DFT results

Al (Fm-3m), cleavage through a sheet of Os on Al sites in the (111) plane, 3.63 Os per nm² or 1 per 4 primitive cells of the plane, neutral cell, cut between atomic planes 2.30 Å apart
functional: r2SCAN+rVV10 on r2SCAN geometries
remark: the same calculation in r2SCAN missed its lab check
change in relaxed ideal work of fracture per Os atom (energy at the new surface minus that in the bulk, negative if embrittling): 0.54 eV
relative change in relaxed W_sep vs. the pure crystal: 14.2 %